Compound; Theory; Remark; Result
Ir(111) on GaN(10−10) (wurtzite structure); r2SCAN+rVV10; -; metal–substrate distance 2.19 angstrom
ZrGe/AlGaN2 (0001) Schottky contact; DFT-r2SCAN; -; interface energy 1.11 J/m2
BaAg5 (0001)/AlGaAs2 (100) [zincblende (110)] interface; r2SCAN+rVV10; -; "shortest interfacial contact distance 2.53 angstrom; interface dipole barrier -0.53 eV"
Fm-3m HfN(100) on Ia-3 La2O3(110); r2SCAN+rVV10 with HSE06 band edges; this method failed a lab check: a barrier's change between two metals on one substrate; "electron injection barrier 0.51 eV; hole injection barrier 4.40 eV"
TaSi2 (10-10)/hexagonal La (0001) interface; r2SCAN+rVV10; -; "interface separation energy 2.94 J/m2; shortest interfacial contact distance 2.79 angstrom; contact potential Vc 0.45 eV"
IrSi (010)/Ga2AsP (100) [zincblende (110)] interface; r2SCAN+rVV10; this method failed a lab check: work of separation; interface separation energy 1.94 J/m2
crystalline HfZrC2 on top of amorphous Al2O3; r2SCAN with HSE06 band edges; "a learned potential made the glass; doubtful"; hole injection barrier 3.775 eV
Cu2SnTe3 (010)/GeSe (001) interface; r2SCAN+rVV10 with HSE06 band edges; this method failed a lab check: a barrier's change between two metals on one substrate; "electron injection barrier 1.13 eV; hole injection barrier 0.20 eV"
Re3Ir on top of amorphous SiO2; r2SCAN with HSE06 band edges; "a learned potential made the glass; doubtful"; hole injection barrier 4.754 eV
PdGe/InP (110) Schottky contact; DFT-r2SCAN; -; interface energy 0.75 J/m2
MnAs (10-10)/ThRh3 (100) interface; r2SCAN+rVV10; -; "interface separation energy 3.24 J/m2; shortest interfacial contact distance 2.31 angstrom; contact potential Vc 0.05 eV"
LaCd (110)/Ca (110) interface; r2SCAN+rVV10; -; "interface separation energy 1.39 J/m2; shortest interfacial contact distance 3.22 angstrom; contact potential Vc 0.29 eV"
Nb (110)/Ge2Sb2Te5 (0001) interface; r2SCAN+rVV10; this method failed a lab check: work of separation; interface separation energy 2.09 J/m2
crystalline Cr3Ru on amorphous HfO2 with 2 O/nm² between them; DFT-r2SCAN; "a learned potential made the glass; this method failed its lab check"; effective gate work function φm,eff 4.104 eV
Ti3InN (110)/La2SiO5 (010) interface; r2SCAN+rVV10; -; "shortest interfacial contact distance 1.92 angstrom; interface dipole barrier 1.72 eV"
Al (111)/Mg-terminated cubic perovskite-structured KMgF3 (001) stack; r2SCAN+rVV10; -; metal–substrate distance 2.45 angstrom
Ti/CdTe (001) Schottky contact; DFT-r2SCAN; -; interface energy 0.11 J/m2
interface of In0.625Al0.375P with Al0.6875Ga0.3125As0.5625P0.4375, pseudomorphic on GaAs(001); HSE06 with spin–orbit coupling; -; "band offset CBM(Al0.6875Ga0.3125As0.5625P0.4375) − CBM(In0.625Al0.375P) -0.181 eV; band offset VBM(In0.625Al0.375P) − VBM(Al0.6875Ga0.3125As0.5625P0.4375) -0.116 eV; calculated energy gap of In0.625Al0.375P 2.185 eV; calculated energy gap of Al0.6875Ga0.3125As0.5625P0.4375 1.888 eV"
Ag (111)/Sr2Sn (100) interface; r2SCAN+rVV10; -; "shortest interfacial contact distance 2.78 angstrom; interface dipole barrier 2.45 eV"
single-layer PbI2/Ti2CCl2 interface; r2SCAN+rVV10 with HSE06 band edges; this method failed a lab check: a barrier's change between two contacts, against spectra; hole injection barrier 1.835 eV
NbTe2 (10-1)/CaCd2Sb2 (10-11) interface; r2SCAN+rVV10; -; "shortest interfacial contact distance 2.91 angstrom; interface dipole barrier 0.87 eV"
P63/mmc Ru(10-10) on P-4m2 InGaSb2(100) [zincblende (110)]; r2SCAN+rVV10; this method failed a lab check: work of separation; interface separation energy 2.74 J/m2
interface of AlSb with In0.75Ga0.25As0.75Sb0.25, pseudomorphic on GaSb(001); HSE06 with spin–orbit coupling; -; "band offset CBM(In0.75Ga0.25As0.75Sb0.25) − CBM(AlSb) -1.298 eV; band offset VBM(AlSb) − VBM(In0.75Ga0.25As0.75Sb0.25) -0.047 eV; calculated energy gap of AlSb 1.456 eV; calculated energy gap of In0.75Ga0.25As0.75Sb0.25 0.110 eV"
Se (10-10)/SrAgP (0001) interface; r2SCAN+rVV10; -; "interface separation energy 1.20 J/m2; shortest interfacial contact distance 2.34 angstrom; interface dipole barrier 3.53 eV"